[r2SCAN+rVV10] TaNb3In2C2(01-11) surface (P3m1): surface formation energy = 2.28 J m-2
[r²SCAN] Fe2Co5Sn(100) surface (Pbam) (remark: perhaps lowered by a distortion): surface formation energy = 1.44 J m-2